WMo3Se8 (P-6m2), electrons by r2SCAN with spin–orbit coupling (remark: The undoped crystal's own electrons and holes change the coefficient by 10 μV/K or more up to 10¹⁸ per cm³ at 900 K, and the second set's often at heavier doping and lower temperature too. Those values hang on the gap, and on giving electrons and holes the same relaxation time. r2SCAN usually makes a gap too narrow) → Seebeck coefficient (1e+18 cm⁻³ doping, 900 K) -494 uV/K, Seebeck coefficient (1e+19 cm⁻³ doping, 900 K) -545 uV/K, Seebeck coefficient (1e+20 cm⁻³ doping, 900 K) -353 uV/K, Seebeck coefficient (1e+21 cm⁻³ doping, 900 K) -170 uV/K
omeiite (OsAs2) (Pnnm) by r2SCAN with spin–orbit coupling (remark: The undoped crystal's own electrons and holes change the coefficient by 10 μV/K or more up to 10¹⁸ per cm³ at 600 K and up to 10¹⁹ at 900 K, and the second set's often at heavier doping and lower temperature too. Those values, of which some even have their sign reversed, hang on the gap, and on giving electrons and holes the same relaxation time. r2SCAN usually makes a gap too narrow. HSE06 gives these bands a gap of 1.20 eV) → σ/τ (undoped, 600 K) 0.010 ×10¹⁸ per Ω m s, σ/τ (undoped, 900 K) 0.23 ×10¹⁸ per Ω m s
Sc2Zr5O13 (R3) by HSE06 hybrid DFT → electronic dielectric constant 4.52, refraction index 2.13, refractive index anisotropy (Δn) 0.008, R (below Eg) 0.130, electronic polarizability αe 29.6 Å³ per formula unit
NbN2F5 (Imm2) by r2SCAN meta-GGA (remark: signs depend on the cell's orientation) → second-order NLO tensor element d33 0.85 pm/V, second-order NLO tensor element d31 -0.33 pm/V, second-order NLO tensor element d32 -0.31 pm/V
Ba4SeS3 (P2/m) by r2SCAN+rVV10 → u_rms(Ba) along a at 298 K 0.101 Å, u_rms(Ba) along b at 298 K 0.100 Å, u_rms of Ba along c at 298 K 0.099 Å, u_rms(Se) along a at 298 K 0.110 Å, u_rms(Se) along b at 298 K 0.112 Å, u_rms of Se along c at 298 K 0.094 Å
Cu2MoS4 (P-42m) by r2SCAN+rVV10 → avg. on-site spring constant k of Cu 107 N/m, avg. on-site spring constant k of Mo 482 N/m, avg. on-site spring constant k of S 167 N/m
Ba2PdO3 (Immm) by r2SCAN meta-GGA → relative change in cell parameter a (%) for a relative volume change of 1% 0.47, percent change in lattice parameter b per 1% change in volume 0.24, Δc/c0 in percent at a ΔV/V0 of 1% 0.28
MgZnPdO4 (Imma) by r2SCAN meta-GGA → maximum phonon frequency 687 cm⁻¹, highest longitudinal-optic mode frequency at the Brillouin zone centre 687 cm⁻¹, ⟨ωph⟩ 390 cm⁻¹, first-moment Debye temperature 748 K, largest frequency gap in the phonon band structure 0 cm⁻¹, zero-point energy (ZPE) 72.5 meV/atom